Computed values

When the layered hexagonal polymorph of Al0.75Sc0.25N (kept unbuckled) containing 4.17% magnesium in its cation sublattice and 4.17% oxygen in its anion sublattice (zero stress, one Al34Sc12Mg2N46O2 special quasirandom structure (SQS)) is calculated with DFT (LDA) (remark: the same calculation in HSE06 missed its lab check), the calculated band gap (counting any defect levels) is 1.69 eV. We ran RPBE//rev-vdW-DF2 on the reaction CHC* + O* → C2* + OH* on Ni(111) and found that its activation barrier from the separately adsorbed reactants is 1.61 eV. When selenium substituting for oxygen in alpha-quartz silicon(IV) oxide (total magnetic moment 2 μB for q = +2 and 1 μB for q = +1, metastable configuration at q = +2) is calculated with DFT-r2SCAN (remark: the carrier changes its orbital on the way; one vibration describes it poorly; such barriers missed their lab check, and real ones can be far lower), the classical capture barrier from the configuration-coordinate curves (hole capture at charge +1) is 1.14 eV. We ran B2GP-PLYP-D3(BJ)//ωB97X-D3(BJ) on the gas-phase dissociative electron attachment e⁻ + In(allyl)Me → InMe⁻ + allyl (remark: not checked against measurements) and found that its thermochemical threshold energy at 0 K is 0.41 eV. When titanium substituting for silicon paired with boron substituting for silicon in β-trisilicon tetranitride [#176] (charge -1, Cs symmetry, local vibrational mode: the highest of 3, mostly of atoms other than the defect's B, in a phonon gap) is calculated with DFT-r2SCAN, the share of the mode's kinetic energy (on an N 1.61 Å from the defect's B) is 0.03. When alpha′-Ag3In [Pm-3m] ((111) top surface, current along [10-1], single crystal with fully diffuse surfaces) is calculated with r²SCAN + a Boltzmann size-effect model (remark: not checked against measurements; its bulk resistivity comes from a calculation that missed its lab check), the square-wire resistivity at 295 K (5 nm wide) is 22.3 μΩ cm, the square-wire resistivity at 295 K (10 nm wide) is 14.2 μΩ cm and the square-wire resistivity at 295 K (20 nm wide) is 9.88 μΩ cm. When the antiphase domain boundary on (110) in indium monophosphide (InP) [#216] (translated along the interface relative to the ideal geometry) is calculated with LDA on r²SCAN geometries (remark: not checked against measurements), the fault energy is 381 mJ/m². We ran RPBE on the HCP Ru(0001)–FCC Rh(111) contact (listed from the bottom up, strained by up to 0.3%, each crystal's close-packed rows turned from the last one's by 22°) (remark: the same calculation in r2SCAN missed its lab check; an idealized interface) and found that its work of adhesion (between the lower Ru and the upper Rh) is 3.76 J/m². When an unsupported (110) film with a thickness of 0.22 nm, made of molybdenum (Mo) [#229] (1-atomic-layer slab) is calculated with RPBE on rescaled r²SCAN geometries (remark: the relaxation wasn't fully converged; functionals differ widely on its moments), the largest atomic magnetic moment is 0.00 μB. When the gas-phase reaction SbH2(NHtBu) → SbH2 + NHtBu is calculated with a collision-limit estimate on r²SCAN-D4//PBE0-D3(BJ) (remark: not checked against measurements), the log10 of an upper bound on the high-pressure rate constant in s⁻¹ (200 °C) is -4.2, the log10 of an upper bound on the high-pressure rate constant in s⁻¹ (300 °C) is -0.2 and the log10 of an upper bound on the high-pressure rate constant in s⁻¹ (400 °C) is 2.6. When the gas-phase ion-pair formation e⁻ + LaEtCl2 → LaEtCl⁺ + Cl⁻ + e⁻ is calculated with PBE0-D3(BJ)//ωB97X-D3(BJ) (remark: not checked against measurements), the thermochemical threshold energy at 0 K is 7.06 eV. When Zr(NMe2)4 adsorbed on Si(100)-(2×1), with one H on each dimer atom (adsorbed as the whole molecule, 0.85 per square nanometre) is calculated with r²SCAN+rVV10 (remark: not checked against measurements), the adsorption energy (negative if bound) is -0.67 eV. When the reaction SiF3CH3* → SiF2CH3* + F* on Si-terminated TaSi2(10-12) is calculated with r²SCAN+rVV10//rev-vdW-DF2 (remark: the same calculation in rev-vdW-DF2 missed its lab check), the activation barrier from the adsorbed reactant is 0.86 eV and the energy of the transition state relative to the gas-phase reactant is 0.52 eV. We ran r²SCAN molecular dynamics on the recoil ejection of Cl from the surface of initially clean Cu(110) with 1.4 Cl atoms added per nm² (0.72 nm² slab at 0 K, outermost Cl launched along the outward normal, 2 bonds to substrate Cu) (remark: this method missed its lab check on differences between elements' cohesive energies; the fragment may still share charge with the slab where its flight was stopped; from the kinematics of one elastic head-on hit from behind, so not a sputtering threshold) and found that its minimum He ion energy to give the threshold recoil is 10.7 eV, its minimum Ne ion energy to give the threshold recoil is 4.20 eV, its minimum Ar ion energy to give the threshold recoil is 3.90 eV, its minimum Kr ion energy to give the threshold recoil is 4.65 eV, its minimum Xe ion energy to give the threshold recoil is 5.81 eV and its minimum electron energy to give the threshold recoil is 59.4 keV. When the gas-phase dissociative ionization e⁻ + ZnCl(NMe2) → Zn(NMe2) + Cl⁺ + 2 e⁻ is calculated with CCSD(T)//ωB97X-D3(BJ) (remark: not checked against measurements), the thermochemical threshold energy at 0 K is 17.57 eV. When chromium substituting for zinc in IGZO (ZnInGaO4) [#160] (ordered approximant, 1e20 defects/cc, each with charge +2 and 2 unpaired e⁻, excl. free-carrier scattering, directional avg.) is calculated with HSE06 (partly with r²SCAN force constants) + T-matrix and Boltzmann transport (remark: the same calculation in r2SCAN missed its lab check on dopants that give free carriers; the defect's scattering is probably a little low; leaves out scattering by the defect's spin or reorientation; the real, disordered material conducts heat much less well; probably a little high, from the phonon mesh), the reduction of the lattice thermal conductivity at 300 K is 16 % and the added thermal resistivity at 300 K is 7.8 m K/kW. We ran r²SCAN+rVV10 on a free-standing (001) film of 6 cation layers cut from polar orthorhombic (Pca21) HfO2 (polar axis c, with 1 NH3 taken up on each face per 26 Å² cell, faces named by its polarization as cut) (remark: not checked against measurements; the film left that phase as it relaxed, and what it became depends on the search; sensitive to the arrangement of H) and found that its vacuum level at the polarization's positive face minus that at its negative face is 0.00 eV. We ran DFT-r2SCAN on Sb occupying Si sites at the (211) twin boundary of C11b MoSi2 (solute at its minimum-energy site, area per solute 0.85 nm²) and found that its shortest Sb-Si distance from the solute is 2.67 Å, its shortest Sb-Mo distance from the solute is 2.73 Å, its Bader charge of the Sb solute is 0.00 e and its Voronoi volume of the Sb solute is 16.4 Å³. We ran PBEsol on rescaled r²SCAN geometries on a free-standing 1.41 nm thick (110) film of CuAl2 [I4/mcm] (13 atomic layers, both faces Al-terminated and cut 1.35 Å above the next Al layer) and found that its density of states at the Fermi level is 0.376 states/(eV atom). We ran DFT-r2SCAN on an O atom (bonded to 3 In; 2.77 Å from the defect) at an O vacancy holding one H (charge +1; as H on metal; the missing O was bonded to 3 In and 1 Zn; nearest metals In at 2.0 Å, In at 2.2 Å, Zn at 2.2 Å, In at 2.7 Å and In at 3.5 Å) in a-In–Ga–Zn–O with cation ratio In:Ga:Zn = 5:1:3 (remark: not checked against measurements; a learned potential made the glass; without the cell's charged background, about 0.2 eV higher per unit of positive charge; with the core hole its sign may differ) and found that its initial-state O 1s binding-energy shift (relative to its element's mean in the defect-free film) is -0.13 eV and its initial-state O 1s binding-energy shift (relative to the same atom without the defect) is -0.09 eV. We ran r²SCAN+rVV10 on a perovskite cell of 8 SrTiO3 units with 5 of its titanium atoms replaced by zirconium (one SQS realization, zero-stress geometry, s.g. P1) (remark: not checked against measurements) and found that its calculated band gap is 3.12 eV. When CH2C adsorbed on Si-terminated tetragonal WSi2(112) is calculated with optB88-vdW//rev-vdW-DF2 (remark: the same calculation in rev-vdW-DF2 missed its lab check; the surface itself rearranges), the formation energy (against CH4(g) and H2(g)) is 2.07 eV. We ran DFT-HSE06 on an O vacancy near the interface of monoclinic HfO2(001) on amorphous SiO2 (3.5 Å into the monoclinic HfO2 from interface 2, at a site bonded to 3 Hf) (remark: one site in one model; a nearby site is lower; a lower state of another sort isn't counted; this method missed its lab check) and found that its effective correlation energy U (charge 0) is 1.32 eV. When outward diffusion of C at the Rh(111) surface (1.8 C atoms/nm², from its most stable site 2.15 to 4.3 Å deep to that up to 2.15 Å deep) is calculated with BEEF-vdW on rescaled rev-vdW-DF2 geometries, the overall barrier (without zero-point energy) is 1.96 eV. When oxygen vacancy with incorporated nitrogen near the interface between amorphous HfO2 and the amorphous InGaZn4O7 beneath it (0.2 angstroms inside the HfO2 (amorphous) from interface 1) is calculated with TASK (remark: one site in one model; shallow levels aren't counted; includes a wider rearrangement of the stack), the stable charge with the Fermi level at the VBM of amorphous InGaZn4O7 is 3 e and the stable charge with the Fermi level at the CBM of amorphous InGaZn4O7 is -1 e. When rutile TiO2 with 2 Y for Ti and 1 O vacancy in 8 formula units (lowest arrangement found, (110) film clamped to the lattice of SnO2, space group Imm2, the ideal rutile cell's axes a ≤ b) is calculated with r²SCAN+rVV10 (remark: not checked against measurements; for one orientation of the dopants), the lattice constant a is 4.723 Å, the lattice constant b is 4.723 Å, the lattice constant c is 3.207 Å, the volume per formula unit is 35.61 Å³ and the largest deviation of a cell angle from 90° is 5.4 degrees. We ran r²SCAN + spin-orbit coupling + Boltzmann transport on hexagonal niobium diboride (remark: the same calculation in r2SCAN missed its lab check) and found that its electron mean free path at 295 K, as ρλ over the phonon-limited resistivity (along a) is 6.19 nm, its electron mean free path at 295 K, as ρλ over the phonon-limited resistivity (along c) is 6.04 nm, its current-weighted electron mean free path at 295 K (along a) is 6.82 nm and its current-weighted electron mean free path at 295 K (along c) is 6.68 nm. We ran LAK on r²SCAN geometries on GaAs (F-43m) with Ge on 1.56% of the Ga sites (3.4×10²⁰ cm⁻³) (periodic array of neutral dopants, at the undoped r2SCAN lattice, no spin-orbit coupling) (remark: the same calculation in HSE06 missed its lab check) and found that its rise of the absorption edge (undoped host with as many electrons in rigid bands) is 0.524 eV, its optical effective mass (undoped host with as many electrons in rigid bands) is 0.191 m_e and its unscreened plasma energy (undoped host with as many electrons in rigid bands) is 1.58 eV. When the Ru(DMBD)(CO)3/CH3CH2I/H2 ABC-type thermal ALD process for Ru on Ru(0001) (doses: 10 Pa for 2 s then 100 Pa for 10 s then 100 Pa for 10 s, with 5 s purges, dmbd: 2,3-dimethylbutadiene) is calculated with a mean-field microkinetic model on rev-vdW-DF2 (worse than guessing on published processes) (remark: this model missed its lab check; the model has no sink for the precursor's carbon, so any that stays limits growth; no growth of Ru, with solid C favoured; that may be false, as this functional puts deposition too far uphill), the net Ru growth per cycle (200 °C) is 0.11 atoms/nm². We ran PBE0-D3(BJ) on gaseous Te(NEtMe)2 and found that its dipole moment is 1.35 D, its HOMO energy is -5.90 eV, its calculated HOMO-LUMO gap is 5.56 eV, its zero-point energy is 579.5 kJ/mol, its standard entropy at 298 K is 470 J/(mol K) and its harmonic wavenumber of the strongest infrared band is 2999 cm-1. We ran r²SCAN+rVV10 on perovskite CaTiO3 ((110) film clamped to the lattice of SrRuO3, space group Pna21) (remark: not checked against measurements) and found that its mean bond length of Ca is 2.480 Å, its shortest bond of Ca is 2.337 Å, its effective coordination number of Ca is 7.6, its largest displacement of Ca from its ideal site is 0.29 Å, its mean bond length of Ti is 1.956 Å and its shortest bond of Ti is 1.867 Å. When fluorine substituting for oxygen in beta-gallium sesquioxide [#12] (3-fold O site, two of its bonds to octahedral Ga, q = +1) is calculated with DFT-HSE06, the distance from F to Ga (the nearest Ga) is 1.94 Å, the stretching force constant between F and Ga (the nearest Ga) is 5.1 eV/Å², the distance from F to Ga (the 2nd to 3rd nearest Ga) is 2.18 Å and the stretching force constant between F and Ga (the 2nd to 3rd nearest Ga) is -0.7 eV/Å².